At the DFT (PBE) level, the (11-20) face of La2WO6 (R-3) (12.8 Å thick) shows a mean nearest-neighbour (NN) spacing of 2.013 angstrom, a separation of the film's two opposite outermost atomic planes of 12.27 angstrom and a smallest interatomic separation of 1.832 angstrom.
At the DFT (r2SCAN) level, the (010) face of Sr3P4 (Fdd2) (8.6 Å thick) shows a mean nearest-neighbour (NN) spacing of 2.580 angstrom, a separation of the film's two opposite outermost atomic planes of 7.071 angstrom and a smallest interatomic separation of 2.218 angstrom.
At the DFT (PBEsol) level, the (0001) face of Gd2O3 (R-3c) (5.0 Å thick) shows a mean nearest-neighbour (NN) spacing of 2.130 angstrom, a separation of the film's two opposite outermost atomic planes of 3.816 angstrom and a smallest interatomic separation of 2.088 angstrom.
At the DFT (PBEsol) level, a (11-20)-cut slab of GaAl2Sb3 (thickness ≈ 9 Å, indexed as {110} in the underlying cubic cell, P substituted for the outermost Sb) shows a mean nearest-neighbour (NN) spacing of 2.451 angstrom, a z_max − z_min of the atomic positions of 6.265 angstrom and a nearest-neighbor distance between a substituted site and the rest of the film of 2.345 angstrom.
At the DFT (PBEsol) level, a (110)-cut slab of ScN (thickness ~10 Å, Ti replacing the outermost Sc atoms) shows a mean nearest-neighbour (NN) spacing of 2.079 angstrom, a z_max − z_min of the atomic positions of 7.654 angstrom and a nearest-neighbor distance between a substituted site and the rest of the film of 1.989 angstrom.
At the DFT (PBEsol) level, the (001) face of scheelite SrWO4 (I41/a) (11.8 Å thick) shows a mean nearest-neighbour (NN) spacing of 1.909 angstrom, a separation of the film's two opposite outermost atomic planes of 10.69 angstrom and a smallest interatomic separation of 1.762 angstrom.
According to DFT (PBEsol), the (11-20) surface of ZrMoN2 (P-6m2) (5.9 Å film) has a mean nearest-neighbour (NN) spacing of 2.078 angstrom, a separation of the film's two opposite outermost atomic planes of 4.589 angstrom and a smallest interatomic separation of 1.988 angstrom.
According to DFT (PBEsol), the (11-20) face of CaCdZnSb2 (P3m1) (6.8 Å thick) has a mean nearest-neighbour (NN) spacing of 2.777 angstrom, a separation of the film's two opposite outermost atomic planes of 5.173 angstrom and a smallest interatomic separation of 2.652 angstrom.
At the DFT (PBEsol) level, the (100) face of CoFe (Cmmm) (9.7 Å thick) shows a mean nearest-neighbour (NN) spacing of 2.377 angstrom, a separation of the film's two opposite outermost atomic planes of 8.329 angstrom and a smallest interatomic separation of 2.341 angstrom.
At the DFT (PBEsol) level, the (11-20) face of ordered Hf0.5Zr0.5N (P-6m2) (6.3 Å thick) shows a mean nearest-neighbour (NN) spacing of 2.125 angstrom, a separation of the film's two opposite outermost atomic planes of 4.700 angstrom and a smallest interatomic separation of 2.061 angstrom.
According to DFT (PBEsol), the (110) surface of CoCu3 (P4/mmm) (5.2 Å film) has a mean nearest-neighbour (NN) spacing of 2.448 angstrom, a separation of the film's two opposite outermost atomic planes of 3.557 angstrom and a smallest interatomic separation of 2.359 angstrom.
At the DFT (r2SCAN) level, the (001) surface of HfTa2Si6 (C222) (19.9 Å film) shows a mean nearest-neighbour (NN) spacing of 2.583 angstrom, a separation of the film's two opposite outermost atomic planes of 17.86 angstrom and a smallest interatomic separation of 2.549 angstrom.